crystal & symmetry & method & electron occupation of the 5p subshell per tellurium atom & tellurium 5p band centre (filled states only, Fermi level at zero) [eV] \\
\hline
tetragonal CuMnTe2 & P-4m2 & r²SCAN+rVV10 & 4.8 & -2.71 \\